When Y3Ni2MnAl3 (space group P-62m) (-1.5% biaxial strain in the (0001) plane) is calculated with PBEsol, the net moment is 0.34 μB/atom.
We ran PBEsol on cubic nickel(II) orthosilicate (space group No. 227) (20 GPa) and found that its net moment is 0.57 μB/atom.
We ran r2SCAN on IrAl2BiO8 (space group Cmmm) (on the lattice of IrIn2BiO8) and found that its net moment is 0.17 μB/atom.
When tetragonal Fe<sub>6</sub>TlGe (space group No. 123) is calculated with HSE06 (remark: doubtful: it relaxed to a cell whose proportions differ from the given one's by over 8%), the net moment is 2.19 μB/atom.